First-principles data

Ru (space group P6₃/mmc), Mo-F complex (substitutional Mo and off-center substitutional F on two Ru sites), 96-site supercell, 3.43 Å apart, on lattice sites 3.79 Å apart, sharing 2 host neighbours, F beside 3 Ru / RPBE on rescaled r2SCAN geometries (remark: the same calculation in r2SCAN missed its lab check on indium's pairs in Cu and Ag; may include binding to the vacancy beside F; the interaction reaches far, so further shells and periodic images may matter) / binding energy E_b (positive values indicate an attractive interaction) -0.036 eV
Mo (space group Im3̄m), interstitial H paired with W substituting for Mo, 108-site supercell, 1.84 Å apart, sharing 2 host neighbours, H beside 3 Mo / RPBE on rescaled r2SCAN geometries (remark: not checked against measurements) / binding energy E_b (positive values indicate an attractive interaction) -0.070 eV